Compound  System  Method  Remark  Result
a-InGaO (In:Ga = 3:1)  108 O atoms, quenched sample no. 7, free of defects  HSE06 on r²SCAN geometries  such values missed their lab check; a learned potential made the glass  mean size of the quadrupole coupling C_Q of ¹⁷O (over all) 3.69 MHz; mean size of the quadrupole coupling C_Q of ¹⁷O (over the 46 bonded to 3 metals) 4.97 MHz; mean size of the quadrupole coupling C_Q of ¹⁷O (over the 61 bonded to 4 metals) 2.74 MHz
the gas-phase dissociation PtCl2(PMe3)⁺ → PtCl2 + PMe3⁺  -  ωB97M-V//ωB97X-D3(BJ)  not checked against measurements  dissociation energy at 0 K 2.69 eV